Computed values

Formula & System & Functional & Remark & Saddle-point energy with respect to the gaseous reactant [eV] \\
\hline
reaction ScCp2Cl* → Sc(cyclo[CCHCHCHCH])CpCl* + H* on Al/Sc-terminated Al3Sc(111) precovered with 6.9 Cl per nm² & surface cell area 2.03 nm² & rev-vdW-DF2 & this method missed its lab check on clean surfaces' barriers; any barrier to entering the layer is left out & 0.01 \\